Simulation summary

Ga2Cr2SeS5 (space group No. 8) by hybrid DFT (HSE06) (remark: doubtful: it includes the strain energy of another functional's geometry) → energy of mixing ΔE_mix (reference states: CrGaSe3 and CrGaS3, both in space group Cmc21) 4.808 meV/atom
Ga2Cr2Se3S3 (space group No. 8) by PET-OMat-S (machine-learned potential) (remark: doubtful: it includes the strain energy of another functional's geometry) → energy of mixing ΔE_mix (reference states: CrGaSe3 and CrGaS3, both in space group Cmc21) 8.740 meV/atom